Computed values

BLYP run on YScCu in I4mm, (110) surface, 14.1 Å film finished: WF = 2.75 eV
hybrid DFT (HSE06) run on Ba₂YS₃ (112̄0) in P3̄m1, 12.5 Å film finished: WF = 1.75 eV
DFT (LDA) run on YNiP₂ (100) in I4̄m2, 7.5 Å film finished: WF = 4.08 eV
DFT-PBEsol run on Co₂AuCuSn₄ (112̄0) in P3̄m1, 10.1 Å film finished: WF = 4.58 eV